Computed values

tetragonal RhPt [I4_1/amd]; HSE06; calculated electronic band gap 0.00 eV
tetragonal TiCuAl2 [P4/mmm]; mTASK; calculated electronic band gap 0.00 eV
rhombohedral ordered Mg0.25Cd0.5Hg0.25Te(11-20) surface [R3m], 6.9-Å-thick slab; HSE06; calculated electronic band gap 2.15 eV
monoclinic K2HgTe2(010) surface [C2/m], 14.1-Å-thick slab; HSE06; calculated electronic band gap 2.45 eV
monoclinic SrFeN2 [P2_1/c]; HSE06; calculated electronic band gap 0.00 eV
tetragonal Ni2Si(100) surface [P4/nmm], 15.3-Å-thick slab; HSE03; calculated electronic band gap 0.00 eV [measured: bulk Ni2Si (Pnma): band gap 0 eV (metallic, no gap)]
alpha-AgGaO2; LDA; calculated electronic band gap 0.57 eV [measured: band gap 2.4 eV (α)]
tetragonal ScCoBN(100) surface [P4/nmm], 8.2-Å-thick slab; vdW-DF3-opt2; calculated electronic band gap 0.00 eV